crystal  symmetry  functional  remark  result
Sb2SiTe5  P-1  r2SCAN+rVV10  -  net magnetization 0.00 μB/atom
Y2Cr3Sn5  Pmmn  r2SCAN meta-GGA  -  maximum atomic magnetic moment μ_max 3.22 Bohr magnetons; μ_0M_s 0.18 T; magnitude of the spin polarisation of the Fermi-level density of states 12 %
Ba₂MoTcO₆  P4/mmm  r2SCAN meta-GGA  -  atomic volume 13.2 Å^3/atom
BiTiOsO₆  Pna2₁  HSE06 hybrid DFT  -  atomic volume 12.1 Å^3/atom
Zr3Nb2Sn2As  I4/m  r2SCAN meta-GGA  -  bulk modulus B0 134 GPa
LaCo2AlO5  P-1  HSE06 hybrid DFT  the magnetic order is undecided  net magnetization 0.00 μB/atom
CaAgCuCl₄  Pnma  r2SCAN meta-GGA  -  calculated minimum vertical gap between the valence and conduction bands 2.03 eV
NiAlSb  R-3m  r2SCAN+rVV10  -  formation energy -0.30 eV/atom